Simulation summary

tetragonal TiVO4 [P-421m, tetragonal], -2% axial strain in the [001] direction; DFT-PBEsol; V/N: 10 Å³/atom
tetragonal ordered Hf0.4Ti0.6N [I4/mmm, tetragonal]; DFT-PBE; V/N: 11 Å³/atom